Computed values

LaTeO (Cmce) / GGA-PBE / formation enthalpy -2.40 eV/atom
Hf1 N3 Zr2 (No. 71) / MACE-MPA-0 (machine-learned potential) / formation enthalpy -1.77 eV/atom
Au1 Ni1 Sb2 (No. 164) / GGA-PBE / formation enthalpy -0.17 eV/atom
C5 Ge3 Pb1 Si1 (No. 160) / PET-OMat-S (machine-learned potential) / formation enthalpy 0.58 eV/atom
C1 N3 Nb2 V2 (No. 44) / GGA-PBEsol / formation enthalpy -1.03 eV/atom
Ge3 N8 Si1 Sn2 (No. 6) / GGA-PBEsol (remark: doubtful) / formation enthalpy -0.13 eV/atom
O6 Sr2 Ti1 Zr1 (No. 87) / GGA-PBEsol (remark: doubtful: it includes the strain energy of another functional's geometry) / formation enthalpy -3.30 eV/atom
PdTaNbS6 (Cm) / PET-MAD-S 1.6 (machine-learned potential) (remark: doubtful: it includes the strain energy of another functional's geometry) / formation enthalpy -0.99 eV/atom
ordered Hf0.5Ti0.5Si2 (No. 13) / GGA-PBEsol / formation enthalpy -0.63 eV/atom
ordered Ta0.5Nb0.5N (No. 187) / GGA-PBE (remark: doubtful: it includes the strain energy of another functional's geometry) / formation enthalpy -1.35 eV/atom
Cl2 La1 N2 Nb1 (No. 160), nanosheet, 1L / PBE+D3(BJ) / formation enthalpy -1.51 eV/atom
antimonselite (Sb2Se3) / rev-vdW-DF2 / formation enthalpy -0.27 eV/atom [measured: formation enthalpy -0.26678 eV/atom (298.15 K)]
Cd2 Mg1 O6 Zn3 (No. 146) / SevenNet-l3i5 (machine-learned potential) / formation enthalpy -1.46 eV/atom
As1 Bi1 Li2 O6 (No. 146) / SCAN / formation enthalpy -1.52 eV/atom
Br1 In1 Sb2 Se4 (No. 12), nanosheet, 1L / MACE-MPA-0+D3(BJ) (machine-learned potential) / formation enthalpy -0.38 eV/atom
NaTl-type LiZn (Fd-3m) / LDA (remark: doubtful: it includes the strain energy of another functional's geometry) / formation enthalpy -0.23 eV/atom
As1 Ba1 Cu2 P1 (No. 107) / r²SCAN (remark: doubtful: it includes the strain energy of another functional's geometry) / formation enthalpy -0.60 eV/atom
Al2 In3 N6 Sc1 (No. 8) / GGA-PBE (remark: doubtful: it includes the strain energy of another functional's geometry) / formation enthalpy -0.63 eV/atom
C1 In2 S1 (No. 160) / PET-OMAD-S (machine-learned potential) / formation enthalpy 0.26 eV/atom
Bi1 Sb5 Se3 Te6 (No. 8), nanosheet, 1L / PET-OMat-S+D3(BJ) (machine-learned potential) / formation enthalpy -0.14 eV/atom
Ga3 Pt2 (No. 164) / GGA-PBE (remark: doubtful: it includes the strain energy of another functional's geometry) / formation enthalpy -0.57 eV/atom
Al2 As5 Ga1 Sb2 (No. 8) / GGA-PBEsol / formation enthalpy -0.06 eV/atom
Nb1 O4 Ti1 (No. 65) / GGA-PBEsol / formation enthalpy -2.86 eV/atom
B2 AuMg / PBE+D3(BJ) (remark: doubtful: it includes the strain energy of another functional's geometry) / formation enthalpy -0.63 eV/atom
Ag1 Li2 Sn1 (No. 225) / LDA / formation enthalpy -0.36 eV/atom
AlNbN2Br2 (Pm) / rSCAN (remark: doubtful: it includes the strain energy of another functional's geometry) / formation enthalpy -1.03 eV/atom
Al1 As3 Ga2 (No. 8) / GGA-PBE / formation enthalpy -0.38 eV/atom
zinc-blende GaP / rSCAN (remark: doubtful: it includes the strain energy of another functional's geometry) / formation enthalpy -0.52 eV/atom [measured: formation enthalpy -0.54 eV/atom (sphalerite, 298 K, from cell with black phosphorus, emf)]
Co2 Fe1 Ni1 (No. 123) / PET-OMat-S (machine-learned potential) / formation enthalpy -0.03 eV/atom
Si1 Ti1 (No. 65) / AM05 (remark: doubtful: it includes the strain energy of another functional's geometry) / formation enthalpy -0.65 eV/atom [measured: Si1 Ti1 (Pnma): formation enthalpy -39.2 kcal/mol (298 K)]
Cd2 Mg1 S2 Te2 Zn1 (No. 1) / PET-OMat-S (machine-learned potential) / formation enthalpy -0.70 eV/atom
Sb2 Te3 (No. 62) / PBE+D3(BJ) / formation enthalpy -0.08 eV/atom [measured: Sb2 Te3 (rhombohedral, R-3m): formation enthalpy -56.5 kJ/mol (298 K)]